gaseous MoBr5⁺, singlet, cation of: molybdenum pentabromide; ωB97X-D3(BJ) (remark: a ground state's spin is unsure); shortest Mo-Br distance (center to ligand): 2.273 Å; longest Mo-Br distance (center to ligand): 2.361 Å; smallest Br-Mo-Br angle: 86 degrees; largest Br-Mo-Br angle: 151 degrees